| Compound | Case | Functional | Remark | Result |
|---|---|---|---|---|
| amorphous SiO<sub>2</sub> surface with 4.1 F atoms per nm² | bis(cyclopentadienyl)ruthenium adsorbed, 1.45 nm² cell | transition-state theory on ωB97M-V//r2SCAN+rVV10 | not checked against measurements; one patch of a glass that a learned potential made; the slab has a lower form | Arrhenius activation energy of molecular desorption (250 °C) 0.56 eV; log10 of the rate constant of molecular desorption in s⁻¹ (150 °C) 9.4; log10 of the rate constant of molecular desorption in s⁻¹ (250 °C) 10.7; log10 of the rate constant of molecular desorption in s⁻¹ (350 °C) 11.6; log10 of the rate constant of molecular desorption in s⁻¹ (450 °C) 12.2 |
| bare TiN(100) | MoO2Cl2 adsorbed on a full inhibitor layer of 1,2-ethanedithiol (bound by ethanedithiol → C2H5S2* + ½ H2; 3.4 per nm²), less one molecule per cell,, 1.78 nm² cell | transition-state theory on r2SCAN+rVV10 | not checked against measurements; the reference layer relaxed to a lower form; with estimated vibrations | Arrhenius activation energy of molecular desorption (400 °C) 3.29 eV; log10 of the prefactor of molecular desorption in s⁻¹ (400 °C) 19.1; log10 of the rate constant of molecular desorption in s⁻¹ (250 °C) -12.7; log10 of the rate constant of molecular desorption in s⁻¹ (400 °C) -5.6; log10 of the rate constant of molecular desorption in s⁻¹ (550 °C) -1.1 |
| monoclinic HfO<sub>2</sub>(001) after amination to coverages of 3.8 nm⁻² bridging NH<sub>2</sub> and 3.8 nm⁻² bridging OH | RuO4 adsorbed, 1.06 nm² cell | transition-state theory on rev-vdW-DF2//r2SCAN+rVV10 | not checked against measurements; includes a rearrangement of the surface; the slab has a lower form | Arrhenius activation energy of molecular desorption (250 °C) 0.57 eV; log10 of the rate constant of molecular desorption in s⁻¹ (150 °C) 10.4; log10 of the rate constant of molecular desorption in s⁻¹ (250 °C) 11.7; log10 of the rate constant of molecular desorption in s⁻¹ (350 °C) 12.6 |
| W(110)-(2×1)-O (0.5 ML, threefold hollow sites) | MoO2Cl2 adsorbed, 1.13 nm² cell | transition-state theory on optB88-vdW//r2SCAN+rVV10 | not checked against measurements; a bond of the adsorbed molecule is much longer than in the gas | Arrhenius activation energy of molecular desorption (250 °C) 1.95 eV; log10 of the rate constant of molecular desorption in s⁻¹ (150 °C) -4.4; log10 of the rate constant of molecular desorption in s⁻¹ (250 °C) 0.0; log10 of the rate constant of molecular desorption in s⁻¹ (350 °C) 3.0; log10 of the rate constant of molecular desorption in s⁻¹ (450 °C) 5.1 |
| clean Ru(0001) | bis(ethylcyclopentadienyl)ruthenium adsorbed on a full inhibitor layer of benzoic acid (bound by PhCOOH → C7H5O2* + ½ H2; 1.9 per nm²), 1.57 nm² cell | transition-state theory on r2SCAN+rVV10 | not checked against measurements; with estimated vibrations | Arrhenius activation energy of molecular desorption (250 °C) 0.85 eV; log10 of the prefactor of molecular desorption in s⁻¹ (250 °C) 18.2; log10 of the rate constant of molecular desorption in s⁻¹ (150 °C) 8.1; log10 of the rate constant of molecular desorption in s⁻¹ (250 °C) 10.1; log10 of the rate constant of molecular desorption in s⁻¹ (350 °C) 11.4 |